Simulation summary

trigonal Li2Na2Se3S (P3m1) / PET-OMat-S (machine-learned potential) (remark: doubtful: the cell and its end members may not have kept one structure) / energy of mixing from NaLiS2 and NaLiSe2 in the P3m1 structure: 17.47 meV/atom